DFT results

Compound; Symmetry; System; Method; Total magnetic moment in charge state 0 [μB]; Total magnetic moment in charge state -1 [μB]
HfO2; Pca21; Y on Hf's site; DFT-HSE06; 1; 0